Computed values

WAg2Cu in P4/mmm; SevenNet-l3i5 (machine-learned potential); lowest zone-centre optic mode frequency (negative when imaginary) 77.26 1/cm
La2Cr2O3Se2 in I4/mmm, in the La2Cr2O3S2 lattice; r2SCAN+SOC; net magnetic moment μ 0.89 μB/atom
Ta2Mn3Si in R-3m; SevenNet-l3i5 (machine-learned potential); formation energy from the elements -0.47 eV per atom
IrAgCuGa in F-43m, in the IrPdCuGa lattice; HSE06 hybrid DFT; theoretical bandgap energy 0.00 eV